Computed values

The neutral Zn_Hg defect (next to 3 Se and 1 Te) in ordered Hg0.5Zn0.5Se0.5Te0.5 in R3m (32-atom host supercell, chemical potentials taken from the elemental phases) was studied in r²SCAN, where its defect formation energy equals -0.91 eV.

CaNbRh in P4/nmm was studied in r²SCAN, where its density of states within about 0.4 eV of the Fermi level equals 0.666 states/eV per atom.

The neutral V_Sn defect in La3RhIn3Sn2 in P31m (27-atom host supercell, chemical potentials taken from the elemental phases) was studied in PET-OMAD-S (machine-learned potential), where its defect formation energy equals 1.28 eV.

Within HSE, the Co_Mn defect in Rb3MnH5 in I4/mcm (site fraction 1/4) (remark: not the ground state) is found to have a computed widest gap near the Fermi level of 3.379 eV, a computed gap between filled and empty levels of 3.379 eV, a net spin moment of the cell of 18 μB and a largest spin moment on one atom of 4.392 μB.

Within HSE, Ca4Al5NiO13 in P-42c (middle pair) (remark: doubtful: the cell, or its vacuum, may be too small for this result) is found to have an interaction energy of the pair (negative for attraction) of 0.011 eV.

A (100) slab of Ni7GaP2 in I4/mmm (film 7.2 angstroms in thickness) was studied in HSE, where its computed band gap equals 0.00 eV.

Ta3Pd2 in I4/mmm was studied in r²SCAN, where its lattice constant a equals 3.280 Å, its lattice constant c equals 15.58 Å, its density equals 14.98 g/cm³, its mean distance to the nearest neighbour equals 2.746 Å and its mean distance from Pd to its 14 nearest neighbours equals 2.958 Å.

Within HSE, LuBiO4 in P2/c is found to have a computed smallest direct gap of 1.983 eV.

Within r²SCAN, LuSc5Se4S4 in P-1 is found to have a density of 4.593 g/cm³, a mean distance to the nearest neighbour of 2.640 Å, a lattice constant a of 6.525 Å, a lattice constant b of 7.504 Å, a lattice constant c of 7.581 Å and a mean distance from Sc to its 6 nearest neighbours of 2.659 Å.

The P_S defect (site 3 of 3) in CsAgTeS3 in P2_1/c (site fraction 1/12) was studied in GGA-PBEsol (remark: doubtful), where its substitution energy equals 1.73 eV.

ScCoFeSi2 in I-4m2 was studied in HISS, where its density of states within about 0.4 eV of the Fermi level equals 0.293 states/eV per atom.

Within r2SCAN+D3(BJ), a (100) slab of ordered Mg0.2Cd0.8Se in I-4 (film 4.8 angstroms in thickness) is found to have a computed smallest direct gap of 2.088 eV.